Simulation summary

## Mn2Al2Sb (space group C2/m)
DFT-r2SCAN results
maximum magnetic moment on an individual atom: 3.18 μ_B
saturation magnetization: 0.00 T
magnitude of the spin polarisation of the Fermi-level density of states: 0.00 %
magnetic energy difference ΔE = E_other − EFM (lowest-energy other order): -89 meV per magnetic atom

## Fe3NiAs4 (space group Pm)
r2SCAN+rVV10 results
maximum magnetic moment on an individual atom: 2.09 μ_B
saturation magnetization: 0.20 T
magnitude of the spin polarisation of the Fermi-level density of states: 53 %

## CaIrCu (space group Imma)
DFT-r2SCAN results
maximum magnetic moment on an individual atom: 0.32 μ_B
saturation magnetization: 0.07 T
magnitude of the spin polarisation of the Fermi-level density of states: 14 %
magnetic energy difference ΔE = E_other − EFM (lowest-energy other order): 6 meV per magnetic atom

## LiGdZn2Ge2 (space group P63/mmc)
DFT-r2SCAN results
remark: the magnetic order is undecided
maximum magnetic moment on an individual atom: 7.11 μ_B
saturation magnetization: 0.00 T
magnitude of the spin polarisation of the Fermi-level density of states: 0.00 %
magnetic energy difference ΔE = E_other − EFM (lowest-energy other order): -1 meV per magnetic atom

## cavoite (CaV3O7)
r2SCAN+U results
remark: the magnetic order is undecided
maximum magnetic moment on an individual atom: 0.71 μ_B
saturation magnetization: 0.00 T
magnetic energy difference ΔE = E_other − EFM (lowest-energy other order): -1 meV per magnetic atom

## KNa2NiO2 (space group I4/mmm)
DFT-r2SCAN results
remark: the magnetic order is undecided
maximum magnetic moment on an individual atom: 0.80 μ_B
saturation magnetization: 0.00 T
magnetic energy difference ΔE = E_other − EFM (lowest-energy other order): -0.2 meV per magnetic atom

## La5Ge6 (space group Cmmm)
DFT-r2SCAN results
remark: the magnetic order is undecided
maximum magnetic moment on an individual atom: 0.06 μ_B
saturation magnetization: 0.03 T
magnitude of the spin polarisation of the Fermi-level density of states: 12 %
magnetic energy difference ΔE = E_other − EFM (lowest-energy other order): 1 meV per magnetic atom

## FeIn36Te18Se17 (space group P3m1)
r2SCAN+rVV10 results
maximum magnetic moment on an individual atom: 2.88 μ_B
saturation magnetization: 0.00 T
magnetic energy difference ΔE = E_other − EFM (lowest-energy other order): -5 meV per magnetic atom